- interfacial Ge dangling bond (Si₂Ge back-bonds) at SiO₂ on unstrained Si₀.₅Ge₀.₅(001), 0.5 Å into the Si0.5Ge0.5 from interface 2, total charge 0, reaction: Ge-H + HCl → Ge-Cl + H2: RPBE (remark: one path at one site in one model; not checked against measurements) saddle-point energy measured from the neutral passivated site and a gas-phase HCl molecule at infinite separation 2.34 eV, EFS relative to isolated neutral passivated site + HCl(g) 1.27 eV, reaction energy for infinitely separated reactants and products 0.28 eV